{"formula": "BaBe₂ZnB₂O₆F₂", "sg": "P3̄", "case": "N atom occupying an O lattice site (N_O), 5.56% N", "xc": "DFT (PBEsol)", "total spin moment m_s of the cell [μB]": 1, "maximum spin magnetic moment on a single atom [μB]": 0.443}
{"formula": "InGaSeTe", "case": "Pb substituting for In in a sheet, 1 in 9", "xc": "r2SCAN+rVV10", "remark": "doubtful", "total spin moment m_s of the cell [μB]": 0.500, "maximum spin magnetic moment on a single atom [μB]": 0.103}
{"formula": "Zn₃Mo₂O₉", "sg": "P2₁/m", "case": "W atom occupying a Zn lattice site (W_Zn) (site 2 of 3), 1 in 6", "xc": "DFT (PBEsol)", "remark": "doubtful: the moment doesn't fit the electron count, so bands are partly filled on this k-mesh", "total spin moment m_s of the cell [μB]": 1.333, "maximum spin magnetic moment on a single atom [μB]": 0.659}
{"formula": "ScGaAlN₃", "sg": "P6₃mc", "case": "O atom occupying a N lattice site (O_N) (next to 3 Al and 1 Sc), 1 in 18", "xc": "HSE06 hybrid DFT", "remark": "doubtful", "total spin moment m_s of the cell [μB]": 0.500, "maximum spin magnetic moment on a single atom [μB]": 0.080}